Calculated properties

We ran HSE06 on rhombohedral FrAcPo₂ (R3̄m, rhombohedral) and found that its theoretical band gap E_g is 2.22 eV.